Computed values

Task: estimate the rev-vdW-DF2 result for a single F_Si defect 4.5 Å beneath the Si-terminated IrSi(011) surface (lattice parameters b < a < c).
Answer: Δz of F from the topmost clean-surface atoms (positive outward) -4.39 angstrom, off-site relaxation distance of fluorine 0.49 angstrom, distance from the fluorine atom to its nearest iridium neighbor 2.18 angstrom, Bader net atomic charge Q(F) -0.67 e and maximum host-atom displacement 0.24 angstrom

Q: What does r2SCAN on HSE06 geometries give for Vac$_{\mathrm{O}}$–Al$_{\mathrm{Hf}}$ in ordered Hf$_{0.5}$Zr$_{0.5}$O$_{2}$ (Pc) (polar orthorhombic phase, Hf and Zr in alternate (001) planes, charge 0, spin 1/2, on the O site with 2 Hf and 2 Zr at a mean 2.19 Å, about C1 symmetry, nucleus: Al with 6 O at 1.90 to 2.14 Å, part of the defect, 3.79 Å from the atom with the most spin)?
A: The ²⁷Al quadrupolar coupling constant is -4.15 MHz and the site spin magnetisation (Voronoi-cell integration) is 0.002 electrons.